DFT results

Within SevenNet-l3i5 (machine-learned potential), NiAgCu₂ intermetallic (R3m) is found to have a single-crystal elastic constant C44 of 28.79 GPa, a ν (Hill average) of 0.380, a longitudinal wave speed c_L in a polycrystal of 4.530 km s⁻¹, an isotropic aggregate V_S of 1.995 km s⁻¹ and a θ_D^el of 282.2 K.
Within SevenNet-l3i5 (machine-learned potential), BiInGa₂O₆ (bismuth indium gallium oxide) (R3) is found to have a single-crystal elastic constant C44 of 50.79 GPa, a ν (Hill average) of 0.341, a longitudinal wave speed c_L in a polycrystal of 5.385 km s⁻¹, an isotropic aggregate V_S of 2.644 km s⁻¹ and a θ_D^el of 382.4 K.
InGa₂BSb₄ (P3m1) was studied in MACE-MPA-0 (machine-learned potential), where its single-crystal elastic constant C44 equals 20.28 GPa, its ν (Hill average) equals 0.308, its calculated Vickers hardness (empirical relation) equals 3.447 GPa, its longitudinal wave speed c_L in a polycrystal equals 3.864 km s⁻¹, its isotropic aggregate V_S equals 2.035 km s⁻¹ and its θ_D^el equals 222.3 K.
Ga₂AlAs₂Bi (I-4m2) was studied in DFT (PBE) (remark: doubtful), where its single-crystal elastic constant C44 equals 36.58 GPa, its ν (Hill average) equals 0.264, its longitudinal wave speed c_L in a polycrystal equals 4.074 km s⁻¹, its isotropic aggregate V_S equals 2.306 km s⁻¹ and its θ_D^el equals 255.7 K.
Within PET-OMat-S (machine-learned potential), VSiC2 (P3m1) is found to have a single-crystal elastic constant C44 of 39.06 GPa, a ν (Hill average) of 0.331, a longitudinal wave speed c_L in a polycrystal of 8.738 km s⁻¹, an isotropic aggregate V_S of 4.389 km s⁻¹ and a θ_D^el of 657.5 K.
Within MACE-MPA-0 (machine-learned potential), Mn₂Ir₃Pt₃B₂ (manganese iridium platinum boride) (P4mm) is found to have a single-crystal elastic constant C44 of 17.10 GPa.
Sc₂GaAlO₆ (scandium gallium aluminum oxide) (R3) was studied in MACE-MPA-0 (machine-learned potential), where its single-crystal elastic constant C44 equals 83.15 GPa.
Within MACE-MPA-0 (machine-learned potential), GaAl6As6Bi (R3m) is found to have a single-crystal elastic constant C44 of 25.42 GPa.
ThRu₂Ga₂ intermetallic (I4/mmm) was studied in PET-OMat-S (machine-learned potential), where its single-crystal elastic constant C44 equals 12.98 GPa, its ν (Hill average) equals 0.401, its longitudinal wave speed c_L in a polycrystal equals 4.142 km s⁻¹, its isotropic aggregate V_S equals 1.683 km s⁻¹ and its θ_D^el equals 214.1 K.
WSe3 (P4/nmm) was studied in PET-MAD-S 1.6 (machine-learned potential), where its single-crystal elastic constant C44 equals 6.55 GPa, its ν (Hill average) equals 0.295, its longitudinal wave speed c_L in a polycrystal equals 2.985 km s⁻¹, its isotropic aggregate V_S equals 1.610 km s⁻¹ and its θ_D^el equals 168.0 K.
Within SevenNet-l3i5+D3(BJ) (machine-learned potential), SnSiS₄ (P-4m2) is found to have a single-crystal elastic constant C44 of 5.52 GPa and a ν (Hill average) of 0.292.
Within SevenNet-0 (machine-learned potential), Nd₂CuS₄ (neodymium copper sulfide) (I4/mmm) is found to have a single-crystal elastic constant C44 of 14.16 GPa.
AuLiI2 (R3m) was studied in PET-OMat-S (machine-learned potential), where its single-crystal elastic constant C44 equals 4.86 GPa, its ν (Hill average) equals 0.367, its longitudinal wave speed c_L in a polycrystal equals 2.304 km s⁻¹, its isotropic aggregate V_S equals 1.056 km s⁻¹ and its θ_D^el equals 109.4 K.
La2Au2GePb (P3m1) was studied in PET-MAD-S 1.6 (machine-learned potential), where its single-crystal elastic constant C44 equals 34.80 GPa, its ν (Hill average) equals 0.333, its longitudinal wave speed c_L in a polycrystal equals 3.136 km s⁻¹, its isotropic aggregate V_S equals 1.569 km s⁻¹ and its θ_D^el equals 177.4 K.
Experimentally, Au (Fm-3m) has a C44 of 42 GPa (fcc). Au was studied in DFT (r2SCAN), where its single-crystal elastic constant C44 equals 25.98 GPa.
Within MACE-MPA-0 (machine-learned potential), TiCrC₂ (titanium chromium carbide) (P4/mmm) (remark: not the ground state) is found to have a single-crystal elastic constant C44 of 138.0 GPa, a ν (Hill average) of 0.253, a longitudinal wave speed c_L in a polycrystal of 9.174 km s⁻¹, an isotropic aggregate V_S of 5.277 km s⁻¹ and a θ_D^el of 833.3 K.